Simulation summary

We ran r²SCAN-D4//ωB97X-D3(BJ) on the gas-phase abstraction ReCl5 + SiCl3 → ReCl4 + SiCl4 (remark: the same calculation in ωB97M-V missed its lab check on transition metals' reaction enthalpies; strong spin-orbit coupling is left out) and found that its heat of reaction ΔH at 298 K is -164.1 kJ mol⁻¹.

We ran r²SCAN on r²SCAN+rVV10 geometries on the reaction Si-Si + HBr → Si-Br + H-Si of one molecule with one Si-Si bond in amorphous Si:H at 10 at.% H concentration (cell composition H12Si108) (at one representative 2.31 Å bond, attacked Si coordinated to 4 Si, leaving Si coordinated to 4 Si at 100°, 103° and 109° to that bond) (remark: the same calculation in r2SCAN+rVV10 missed its lab check on reaction energies; a learned potential made the glass; other bonds change too; some cells of the glass have a lower form; the molecule splits at another bond first; the attacked bond doesn't fully break) and found that its reaction energy ΔE referenced to the isolated molecule and the bare glass, negative if favorable is 2.54 eV.

We ran r²SCAN on r²SCAN+rVV10 geometries on the reaction Si-H + HBr → Si-Br + H2 of one molecule with one Si-H bond in Si52N56H16 supercell representing Si-rich amorphous SiN:H with 13 at% H (avg. over 3 typical bond sites) (remark: the same calculation in r2SCAN+rVV10 missed its lab check on reaction energies; the glass is a bond-switching model) and found that its net reaction energy (zero at infinitely separated molecule and glass, byproduct evolved as free gas, exothermic negative) is -0.18 eV.

When a short-circuited Mo(110)/Hf0.5Zr0.5O2(001)/Mo(110) capacitor with a polar Pca2_1 film (8 cation planes thick, ordered alloy, bcc Mo strained to fit the film, single domain, polarization counted from cubic fluorite, with Ge in place of all the outermost cations at its top interface, polarized away from the top interface) is calculated with LDA on r²SCAN+rVV10 geometries (remark: the same calculation in HSE06 missed its lab check; an interface reacted; the film became distorted at an interface), the conduction-band offset from the electrode Fermi level (P away from the interface) is 2.36 eV, the electron barrier height for polarization directed toward the interface is 1.18 eV, the hole barrier Φh at the interface with negative bound polarization charge is 1.66 eV and the p-type Schottky barrier with polarisation pointing towards the interface is 2.83 eV.

We ran harmonic transition-state theory on RPBE//rev-vdW-DF2 on the reaction SiH2Cl2* → SiHCl2* + H* on Si-terminated IrSi(011) (axes b < a < c) precovered with 10.2 F per nm² (1.57 nm² of surface per periodic cell) (remark: the surface itself rearranges; the layer rearranges into a lower form than its reference; an adsorbed state may be short-lived; it may split as it lands; the layer has a lower arrangement that the search missed; counts from the reactant's rearranged layer; the search may have missed a lower arrangement of the layer; may include a further rebuilding of the surface; the reactant is unbound in this method, so this means little) and found that its log10 k_fwd (s⁻¹) at 200 °C is 5.4, its log10 k_fwd (s⁻¹) at 300 °C is 6.6 and its log10 k_fwd (s⁻¹) at 400 °C is 7.4.

We ran r²SCAN on Cl-doped Σ11 (113)[1-10] symmetric tilt grain boundary in fcc Au (A = 0.71 nm² per solute) (remark: only its sign was checked against measurements) and found that its Rice-Wang strengthening energy per solute atom (positive = strengthening, negative = embrittling), solute left at its as-cleaved site is -1.80 eV and its change in work of separation per unit area (solute left in its as-cleaved position) is -0.41 J m⁻².

We ran optB88-vdW//rev-vdW-DF2 on the reaction Ir(CH2CHCHCH2)(Cp)* → Ir(CH2CHCHCH2)* + (Cp)* on Ir(111) precovered with 7.4 O per nm² (1.61 nm² of surface per periodic cell) (remark: the same calculation in rev-vdW-DF2 missed its lab check on clean surfaces' barriers; DFT didn't follow the whole path) and found that its reaction barrier measured from the adsorbed reactant is 1.04 eV.

When the Si(OH)3-SiH(SiH3)2 silicon model cluster at the second transition state of aqueous H2O2 oxidation of its Si-Si bond (3 further explicit waters, etchant at 1 mol/L, multistep oxidation; at this point: H transfer) is calculated with B3LYP-D4/C-PCM, the r(Si–Si_leaving) is 2.368 angstrom and the absolute value of the imaginary frequency is 450 1/cm.

When *CHCCHCHCCH → *CHCCHCHCC + *H over Rh(100) is calculated with rev-vdW-DF2 (remark: this method missed its lab check), the reaction barrier measured from the adsorbed reactant is 0.76 eV and the TS energy vs. gas-phase reactant is -5.91 eV.

When a Zn atom (bonded to 4 O at 1.90 to 2.09 Å) (the higher in coupling of 2 such) in amorphous Ga-Zn oxide (Ga:Zn = 1:5) (defect-free, quenched sample 5) is calculated with r²SCAN (remark: such values missed their lab check; a learned potential made the glass), the QCC C_Q for Zn-67 is -18.1 MHz and the EFG asymmetry parameter η is 0.83.

When polar orthorhombic (Pca21) Hf0.5Zr0.5O2 with Sr on 3.12% of the cation sites, compensating vacancies on 1.56% of the O sites and uncompensated vacancies on 1.56% of the O sites (stress-free, one quasi-random Zr16Hf15SrO62 cell, uniform polarization reversal through the tetragonal structure) is calculated with r²SCAN+rVV10 (remark: this method missed its lab check; real films switch at far lower fields), the intrinsic coercive field for forward switching, from the steepest slope of the energy path is 10.0 MV/cm and the intrinsic coercive field from the maximum slope of the switching path, backward is 7.7 MV/cm.

We ran r²SCAN on an O atom (bonded to 3 Ga; 3.37 Å from the defect) at interstitial H (charge +1; as a hydroxyl; nearest metals Ga at 2.4 Å, Ga at 2.5 Å, Ga at 2.6 Å, Ga at 3.0 Å and Ga at 3.4 Å) in amorphous In-Ga oxide (In:Ga = 1:5) (remark: not checked against measurements; a learned potential made the glass; without the cell's charged background, about 0.2 eV higher per unit of positive charge; with the core hole its sign may differ) and found that its O 1s binding energy shift without final-state effects, relative to the O average in the defect-free film is -0.12 eV and its initial-state ΔBE(O 1s) vs. the same atom without the defect is -0.01 eV.